First-principles data

- dissociation of adsorbed CH2NH2 into adsorbed CH2NH and H on Mo/N-terminated β-Mo2N(001): harmonic transition-state theory on optB88-vdW//rev-vdW-DF2 (remark: the same calculation in rev-vdW-DF2 missed its lab check on barriers) log10 k_b (s⁻¹ per site, unit coverages) at 300 °C -0.4
- reaction Si2H6* → 2 SiH3* on Si-terminated ZrSi2(021) (axes c < a < b): harmonic transition-state theory on RPBE//rev-vdW-DF2 (remark: DFT didn't follow the whole path) log10 k_b (s⁻¹ per site, unit coverages) at 300 °C -2.4, log10 of the reaction probability per gas-surface collision at 300 °C -7.5
- dissociation of adsorbed AlClI3 into adsorbed AlI3 and Cl on the Al/Co-terminated CoAl(110) surface: harmonic transition-state theory on RPBE//rev-vdW-DF2 (remark: an adsorbate has partly split; a lower path, on which other bonds change too, may exist; the saddle is mainly another motion than the bond's breaking) log10 k_b (s⁻¹ per site, unit coverages) at 300 °C 0.4
- *NbBr2 → *NbBr + *Br on NbSi2(10-12) (Si-terminated): harmonic transition-state theory on rev-vdW-DF2 (remark: this method missed its lab check on barriers) log10 k_b (s⁻¹ per site, unit coverages) at 300 °C 9.0
- reaction step from Al(CH3)3* and RhF6* to Al(CH3)3F* and RhF5* on the Rh(111) facet: harmonic transition-state theory on RPBE//rev-vdW-DF2 (remark: a bond is so stretched that an adsorbate may be little more than its pieces; a pose with a barely broken bond is lower; only an estimate, as no saddle converged; further bonds break past the saddle) log10 k_b (s⁻¹ per site, unit coverages) at 300 °C -1.0
- dissociation of adsorbed CH3CH2CH3 into adsorbed CH3CH2CH2 and H on the Co/Si-terminated CoSi(100) surface: harmonic transition-state theory on RPBE//rev-vdW-DF2 log10 k_b (s⁻¹ per site, unit coverages) at 300 °C 9.4, log10 of the reaction probability per gas-surface collision at 300 °C -11.9
- the reaction Mo(Cp)* + H* → Mo* + CpH* on Si-terminated Mo3Si(110): harmonic transition-state theory on rev-vdW-DF2 (remark: this method missed its lab check on barriers; only an estimate, as no saddle converged) log10 k_b (s⁻¹ per site, unit coverages) at 300 °C 5.6
- elementary step Al(CH3)2* + TiBr4* → Al(CH3)2Br* + TiBr3* on the Al-terminated (110) surface of γ-TiAl: harmonic transition-state theory on optB88-vdW//rev-vdW-DF2 (remark: the same calculation in rev-vdW-DF2 missed its lab check on barriers) log10 k_b (s⁻¹ per site, unit coverages) at 300 °C 11.5
- Al(N(CH3)2)2(acac)* → Al(N(CH3)2)2* + acac* on the Al/Ir-terminated IrAl(110) surface, acac: acetylacetonate: harmonic transition-state theory on RPBE//rev-vdW-DF2 (remark: the saddle has no imaginary mode on a rigid slab; the barrier may be too low, as DFT didn't follow the whole path) log10 k_b (s⁻¹ per site, unit coverages) at 300 °C 10.3, log10 of the reaction probability per gas-surface collision at 300 °C -13.4
- cleavage of one H atom from adsorbed CH3NH2 to form CH2NH2* and H* on the Sc/Si termination of ScSi(010) (axes chosen so that c < a < b): harmonic transition-state theory on RPBE//rev-vdW-DF2 log10 k_b (s⁻¹ per site, unit coverages) at 300 °C 1.9, log10 of the reaction probability per gas-surface collision at 300 °C -9.8
- the reaction NH2* → NH* + H* on Si-terminated tetragonal MoSi2(112) precovered with 16.9 Si per nm², 1.24 nm² cell: harmonic transition-state theory on RPBE//rev-vdW-DF2 (remark: the surface itself rearranges; the layer rearranges into a lower form than its reference; the layer has a lower arrangement that the search missed; may be too fast, as any rise to the separated fragments isn't counted) log10 k_b (s⁻¹ per site, unit coverages) at 300 °C -4.5
- reaction Ru(C6H6)(chd)* → Ru(C6H6)* + chd* on Ru/Si-terminated CsCl-type RuSi(110), chd: 1,3-cyclohexadiene: harmonic transition-state theory on RPBE//rev-vdW-DF2 (remark: only an estimate, as no saddle converged) log10 k_b (s⁻¹ per site, unit coverages) at 300 °C -24.7, log10 of the reaction probability per gas-surface collision at 300 °C -35.7
- CHNH(ads) → CNH(ads) + H(ads) on Si-terminated C54-phase TiSi2(111): harmonic transition-state theory on optB88-vdW//rev-vdW-DF2 (remark: the same calculation in rev-vdW-DF2 missed its lab check on barriers; the surface itself rearranges) log10 k_b (s⁻¹ per site, unit coverages) at 300 °C 8.1
- the reaction H2O* + Cl* → HCl* + OH* on Si-terminated MnP-type RhSi(011) (axes b < a < c): harmonic transition-state theory on optB88-vdW//rev-vdW-DF2 (remark: the same calculation in rev-vdW-DF2 missed its lab check on barriers) log10 k_b (s⁻¹ per site, unit coverages) at 300 °C 11.2
- the reaction SiFI* → SiF* + I* on Si-terminated TaSi2(10-12): harmonic transition-state theory on RPBE//rev-vdW-DF2 (remark: the surface itself rearranges) log10 k_b (s⁻¹ per site, unit coverages) at 300 °C 6.3
- decomposition of adsorbed RuF to Ru and F adatoms on Ru(0001) precovered with 23.6 × 10¹⁴ B atoms/cm², 1.02 nm² of surface per periodic cell: harmonic transition-state theory on r2SCAN+rVV10//rev-vdW-DF2 (remark: the same calculation in rev-vdW-DF2 missed its lab check on clean surfaces' barriers; the surface itself rearranges; the layer rearranges into a lower form than its reference; the layer has a lower arrangement that the search missed; the search may have missed a lower arrangement of the layer; only an estimate, as no saddle converged) log10 k_b (s⁻¹ per site, unit coverages) at 300 °C 7.1
- reaction NiCl* → Ni* + Cl* on Al/Ni-terminated NiAl(110) precovered with 7.5 AlCl per nm², 0.94 nm² of surface per periodic cell: harmonic transition-state theory on r2SCAN+rVV10//rev-vdW-DF2 (remark: the same calculation in rev-vdW-DF2 missed its lab check on clean surfaces' barriers; the layer rearranges into a higher form than its reference, and a lower one may exist; an adsorbed state may be short-lived; the barrier may be far too high, as the top wasn't joined to the reactant; no saddle, as the path falls straight to the products) log10 k_b (s⁻¹ per site, unit coverages) at 300 °C -0.8
- reaction Al(MeCp)I* → Al(MeCp)* + I* on Al/Sc-terminated Al3Sc(111): harmonic transition-state theory on optB88-vdW//rev-vdW-DF2 (remark: the same calculation in rev-vdW-DF2 missed its lab check on barriers) log10 k_b (s⁻¹ per site, unit coverages) at 300 °C 10.3
- SiI3CH2CHCH2* → CH2CHCH2* + SiI3* on Si-terminated PtSi(011) (lattice parameters b < a < c): harmonic transition-state theory on optB88-vdW//rev-vdW-DF2 (remark: the same calculation in rev-vdW-DF2 missed its lab check on barriers; a pose with a barely broken bond is lower; a much lower path may exist; only an estimate, as no saddle converged) log10 k_b (s⁻¹ per site, unit coverages) at 300 °C -2.8
- bond scission of adsorbed SiH2F that gives SiHF* and H* on tungsten (110): harmonic transition-state theory on rev-vdW-DF2 (remark: this method missed its lab check on barriers) log10 k_b (s⁻¹ per site, unit coverages) at 300 °C 9.1
- Langmuir–Hinshelwood step RuCl3(ad) + Al(CH3CH(CH2)CH3)3Cl(ad) → Ru(CH3CH(CH2)CH3)Cl3(ad) + Al(CH3CH(CH2)CH3)2Cl(ad) on Al-terminated RuAl(100): harmonic transition-state theory on r2SCAN+rVV10//rev-vdW-DF2 (remark: the same calculation in rev-vdW-DF2 missed its lab check on barriers; the barrier may be far too high, as the path may not begin at the reactant's lowest pose; only an estimate, as no saddle converged) log10 k_b (s⁻¹ per site, unit coverages) at 300 °C -3.6
- H2* dissociation into 2 H* on the Al/Rh-terminated RhAl(110) surface: harmonic transition-state theory on RPBE//rev-vdW-DF2 (remark: it probably has a faster way to split) log10 k_b (s⁻¹ per site, unit coverages) at 300 °C 9.3, log10 of the reaction probability per gas-surface collision at 300 °C 0.0
- reaction step from Zn(C2H5)2* and MoF6* to Zn(C2H5)2F* and MoF5* on the Mo(110) facet: harmonic transition-state theory on RPBE//rev-vdW-DF2 (remark: a bond is so stretched that an adsorbate may be little more than its pieces; the path may rise further; only an estimate, as no saddle converged; further bonds break past the saddle) log10 k_b (s⁻¹ per site, unit coverages) at 300 °C 1.2
- dissociation of adsorbed HF into F* and H* on Ir(111) at a F precoverage of 7.8 nm⁻², 1.03 nm² of surface per periodic cell: harmonic transition-state theory on r2SCAN+rVV10//rev-vdW-DF2 (remark: the same calculation in rev-vdW-DF2 missed its lab check on clean surfaces' barriers; only an estimate, as no saddle converged; may be too fast, as any rise to the separated fragments isn't counted; a reactant or product has no intact minimum) log10 k_b (s⁻¹ per site, unit coverages) at 300 °C 7.6